DFT results

Q: What does hybrid DFT (HSE06) give for As-site P in HfRhAs (Pnma, #62) (1 in 8)?
A: The ΔE_sub is -0.69 eV.

Q: What does r²SCAN+D3(BJ) give for copper germanate (CuGeO3) (C2/m, #12) (remark: not the ground state)?
A: The magnetic moment per atom is 0.20 μ_B/atom.

Task: estimate the hybrid DFT (HSE06) result for a (100) surface slab of Mo2CoB2 (about 11 Å thick).
Answer: work function φ 4.34 eV

Q: What does DFT (r2SCAN) give for CaYPd5Ge2 (P4/mmm, #123)?
A: The lattice constant a is 4.236 Å and the unit-cell parameter c is 8.913 Å.